Computed values

- tetragonal Ca3AlN3 (No. 123), -1% uniaxial strain parallel to [001]: DFT-PBEsol DOS near EF (about ±0.2 eV) 0.369 states/eV per atom, strain energy Es 0.590 meV per atom, uniaxial stress (tension positive) -1.263 GPa
- B3 ZnO: TM calculated Eg 0.5 eV; vs expt.: band gap = 3.27 eV (zinc blende)
- tetragonal Nb3Mo4Cu (No. 139): DFT-HSE06 formation enthalpy 0.2 eV/atom
- MgZnSSe (R3m), +3% biaxial strain in the (10-10) plane: r2SCAN+D3(BJ) calculated Eg 1.9 eV
- GaAl2P2Sb (I-4m2): DFT-PBEsol (remark: without LO-TO splitting) maximum zone-center phonon frequency (no LO-TO splitting) 413 cm⁻¹
- trigonal CaSn2 (No. 164), +3% uniaxial strain parallel to [11-20]: DFT-HSE06 average volume per atom 31 Å3/atom
- monoclinic BaYBS4 (No. 12): SCAN (remark: doubtful: it includes the strain energy of another functional's geometry) formation enthalpy -1.8 eV/atom
- tetragonal CaIrN (No. 131): PET-OMAD-S (machine-learned potential) (remark: doubtful: it relaxed to a cell whose proportions differ from the given one's by over 8%) average volume per atom 15 Å3/atom
- Ti3Zn2Ga (P4/mmm), -0.75% biaxial strain in the (001) plane: DFT-r2SCAN strain perpendicular to the (001) plane 0.905 %
- TiMnPb (P63/mmc): rev-vdW-DF2 (remark: doubtful) magnetic moment 0.8 μ_B/atom
- rhombohedral SrIrCuZn (No. 160), -1.5% uniaxial strain parallel to [1-100]: DFT-HSE06 wavenumber of the lowest-lying optical phonon at the Brillouin zone centre (negative if imaginary) 65.85 cm⁻¹
- orthorhombic N (No. 20), external pressure of 3 GPa: vdW-DF3-opt1 average volume per atom 15 Å3/atom